First-principles data

At the LDA level, tetragonal AlGaSb₂ (space group No. 115) shows a lowest optical phonon at the zone centre (negative if imaginary) of 57.68 cm⁻¹.

According to rigid-ion Morse (force field), tetragonal Ti₂CaSr₂O₇ (space group No. 107) has a lowest optical phonon at the zone centre (negative if imaginary) of 93.11 cm⁻¹.

At the LDA level, TiNbSi2 (space group Pmmm) (-3% uniaxial strain along [010]) shows a lowest optical phonon at the zone centre (negative if imaginary) of -69.09 cm⁻¹.

According to GFN1-xTB (tight binding), rhombohedral Al₂PAs (space group No. 160) (+1.5% uniaxial strain along [11-20], other dimensions held) has a lowest optical phonon at the zone centre (negative if imaginary) of 67.77 cm⁻¹.

At the SevenNet-0 (machine-learned potential) level, GeSi5 (space group I-4m2) (-2.25% biaxial strain in the (001) plane) shows a lowest optical phonon at the zone centre (negative if imaginary) of 123.1 cm⁻¹.

According to SevenNet-l3i5 (machine-learned potential), ZrTiO4 (space group I-4m2) has a lowest optical phonon at the zone centre (negative if imaginary) of -163.1 cm⁻¹.

According to PBEsol, trigonal Cd₂STe (space group No. 156) has a lowest optical phonon at the zone centre (negative if imaginary) of 30.32 cm⁻¹.

Experiment gives unstrained HgO (Pnma) a refractive index of 2.5 (293 K). According to r2SCAN+D3(BJ)-ATM, HgO (space group P3221) (+1.5% uniaxial strain along [1-100], other dimensions held) has a lowest optical phonon at the zone centre (negative if imaginary) of 38.37 cm⁻¹, a mean electronic relative permittivity of 5.393 and a long-wavelength refractive index (mean over directions) of 2.322.

At the MACE-MPA-0 (machine-learned potential) level, rhombohedral WHfAg₂S₆ (space group No. 146) shows a lowest optical phonon at the zone centre (negative if imaginary) of 13.05 cm⁻¹.

According to PBEsol, hexagonal AlWNb (space group No. 187) has a lowest optical phonon at the zone centre (negative if imaginary) of -218.5 cm⁻¹.

According to PBE, tetragonal Al₃P₂As (space group No. 119) has a lowest optical phonon at the zone centre (negative if imaginary) of 108.8 cm⁻¹.

At the PBE level, orthorhombic GeTiO₄ (space group No. 65) (on the lattice of GeSiO4) shows a lowest optical phonon at the zone centre (negative if imaginary) of -103.0 cm⁻¹, a mean electronic relative permittivity of 5.577 and a long-wavelength refractive index (mean over directions) of 2.361.

According to PBEsol, CuPt-ordered GaInSb₂ has a lowest optical phonon at the zone centre (negative if imaginary) of 33.95 cm⁻¹.

According to PET-OMat-S (machine-learned potential), Ti3W3Al2C4 (space group P3m1) has a lowest optical phonon at the zone centre (negative if imaginary) of 51.58 cm⁻¹.

According to PBEsol, L12 Ru₃Nb (at 7.5 GPa) has a lowest optical phonon at the zone centre (negative if imaginary) of 153.2 cm⁻¹.

According to PBEsol, hexagonal close-packed Y (-1.5% uniaxial strain along [11-20]) has a lowest optical phonon at the zone centre (negative if imaginary) of 87.45 cm⁻¹.

According to PET-OMat-S (machine-learned potential), Lu2FeCoC2 (space group Pmmm) has a lowest optical phonon at the zone centre (negative if imaginary) of 94.94 cm⁻¹.

According to SevenNet-l3i5 (machine-learned potential), Sn2Ge5Se7 (space group C2/m) has a lowest optical phonon at the zone centre (negative if imaginary) of -73.31 cm⁻¹.

According to PBEsol, tetragonal CuLaOSe (space group No. 129) has a lowest optical phonon at the zone centre (negative if imaginary) of 57.45 cm⁻¹, a mean electronic relative permittivity of 8.373 and a long-wavelength refractive index (mean over directions) of 2.894.

According to PBE, trigonal SnCd₂S₂Se (space group No. 156) has a lowest optical phonon at the zone centre (negative if imaginary) of 36.33 cm⁻¹.

According to PBEsol, orthorhombic BAlNSb (space group No. 26) has a lowest optical phonon at the zone centre (negative if imaginary) of 10.35 cm⁻¹.

According to MACE-MPA-0 (machine-learned potential), monoclinic Pd₂RhIr (space group No. 12) has a lowest optical phonon at the zone centre (negative if imaginary) of 98.93 cm⁻¹.

According to PET-OMat-S (machine-learned potential), tetragonal Al₆WTi (space group No. 123) has a lowest optical phonon at the zone centre (negative if imaginary) of 126.1 cm⁻¹.

According to PBEsol, 3R-InCuO₂ has a lowest optical phonon at the zone centre (negative if imaginary) of 125.2 cm⁻¹.